Computed values

Task: estimate the rev-vdW-DF2 result for SiMe2(NMe2)2 adsorbed on Mo(110), with half a layer of O in threefold hollows (2×1) (coverage 0.89 per nm², intact).
Answer: shortest bond length between an N atom of the adsorbate and an Mo atom of the surface 2.37 Å